DFT results

According to DFT-PBE, TaNb3P4 in Pmm2 has a formation energy from the elements of -1.02 eV atom⁻¹. At the MACE-MPA-0 (machine-learned potential) level, GeBiSbS4 in R3m, no. 160 (remark: doubtful: it includes the strain energy of another functional's geometry) shows a formation energy from the elements of -0.22 eV atom⁻¹. According to DFT-r2SCAN, HCoO2 in Pnnm, no. 58 has a density of 5.637 g/cm³, a mean nearest-neighbor separation of 1.369 angstrom, a lattice parameter a of 4.115 angstrom, a lattice parameter b of 4.634 angstrom, a lattice constant c of 2.840 angstrom and an average of the 6 shortest interatomic distances from the Co site of 1.908 angstrom. Experimentally, HCoO2 (NaHF2 type, R-3m) has a density of 4.92 g/cm³ (X-ray density, X-ray powder diffraction). According to DFT-PBE, EuBaHfTiO6 in F-43m, no. 216 (constrained to the EuSrHfTiO6 lattice) has a highest spin moment of any atom of 6.568 μ_B.